Q: What does DFT (PBE) give for a (0001)-oriented C40 chromium disilicide surface (12.7 Å film) (remark: doubtful)?
A: The avg. NN distance rNN is 2.415 angstrom, the distance between the top and bottom atomic planes of the slab is 10.70 angstrom and the minimum distance between any two atoms is 2.340 angstrom.